DFT results

| compound | symmetry | system | method | result |
|---|---|---|---|---|
| HfAl₂O₅ | #63 | - | PBEsol | direction-averaged hole mass m_h (harmonic mean) 1.047 m_e |
| ordered In₀.₅Al₀.₅P₀.₅As₀.₅(11-20) surface | #160 | film thickness 4.1 Å | HSE06@PBE | calculated band-gap energy 2.58 eV |